Calculated properties

At the DFT-HSE06 level, ordered Sc0.75In0.25N (Pm-3m, no. 221) (under an applied pressure of 7.5 GPa) shows a calculated band gap of 1.36 eV. According to DFT (LDA), VMo2TaS8 (Pmm2, no. 25) (strained +1.5% in shear between [010] and [100]) has a mean density of states in a window of roughly ±0.4 eV centred on EF of 0.532 states/eV per atom. According to DFT-r2SCAN, ZrNbSe4 (I-4m2, no. 119) has a formation energy per atom of -1.05 eV/atom. At the DFT-r2SCAN level, BeAg2TiSe4 (I-42m, no. 121) (using the BeAg2TiS4 cell parameters) shows a calculated band gap of 0.86 eV. At the DFT-PBEsol level, BiMoN3 (Cmcm, no. 63) shows an average volume per atom of 14.2 Å³/atom. According to r2SCAN+SOC, Mg2ZnSe2Te (I-4m2, no. 119) has a conduction-band effective mass of 0.19 m_0. According to MACE-MPA-0 (machine-learned potential), NiAs-type AlP (P63/mmc) (remark: without LO-TO splitting) has a top zone-centre optical mode of 290 cm^-1. At the DFT-PBEsol level, Nb2AuB2 (Cmmm, no. 65) shows a longitudinal sound speed in the polycrystalline material of 6.119 km/s, a polycrystalline transverse sound velocity of 3.445 km/s and a ΘD (elastic) of 492.3 K. According to DFT-HSE06, Hf4ZnC2P (P-6m2, no. 187) has a formation energy per atom of -0.91 eV/atom. At the DFT-r2SCAN level, ScIn2AlN4 (P2/m, no. 10) shows a polycrystalline transverse sound velocity of 4.336 km/s and a ΘD (elastic) of 638.7 K. According to DFT-r2SCAN, TiSiTaC3 (Imm2) has a formation energy per atom of -0.27 eV/atom. According to HSE12s, Ti3Pd5 (P4/mmm, no. 123) ((110) plane strained biaxially by -1.6%) has an energy relative to the unstrained structure of 8.474 meV/atom and a direction-averaged in-plane stress σip (positive for tension) of -5.874 GPa. At the N12-SX level, IrAl2 (Fm-3m, no. 225) shows a calculated band gap of 0.00 eV. According to DFT-r2SCAN, Sc2TeS (R3m) has a formation energy per atom of -1.75 eV/atom. At the DFT-PBEsol level, MnPd7 (Fm-3m) (remark: not the ground state) shows a calculated band gap of 0.00 eV. At the DFT-PBEsol level, Rb2TeF4Br2 (I4/mmm, no. 139) shows a bulk elastic modulus of 14 GPa.